According to SevenNet-0 (machine-learned potential), Cs3FCl2 [P-3m1, No. 164] has an E_form of -2.2 eV atom⁻¹.
At the r²SCAN level, RbAlTe2 [C2/c] shows an E_form of -1.0 eV atom⁻¹.
At the PET-OMAD-S (machine-learned potential) level, BaAgIn2 [R3m, No. 160] shows an E_form of -0.3 eV atom⁻¹.
At the PET-OMat-S (machine-learned potential) level, La4Pt2Cu5Ag [Fmm2, No. 42] shows an E_form of -0.5 eV atom⁻¹.
According to r²SCAN, CsRbPdH4 [Pmmm] has an E_form of -0.3 eV atom⁻¹.
According to MS2, Rb2SiCl6 [Fm-3m, No. 225] has an E_form of -1.7 eV atom⁻¹.
According to r2SCAN+rVV10, HfTiCoNi [Amm2, No. 38] has an E_form of -0.3 eV atom⁻¹.
At the SOGGA11 level, NiCuAl2 [P-6m2, No. 187] shows an E_form of -0.3 eV atom⁻¹.
At the vdW-DF-C09 level, Sc6ZnGeN8 [P-42m] (remark: doubtful: it includes the strain energy of another functional's geometry) shows an E_form of -1.6 eV atom⁻¹.
According to PBEsol, Mg2Sb2SeS3I2 [Cm] has an E_form of -0.8 eV atom⁻¹.
According to r2SCAN+D4+SOC, InAl3P2Sb2 [R3m, No. 160] has an E_form of -0.4 eV atom⁻¹.
At the PBEsol level, CsMg4As3 [P4/mmm] shows an E_form of -0.7 eV atom⁻¹.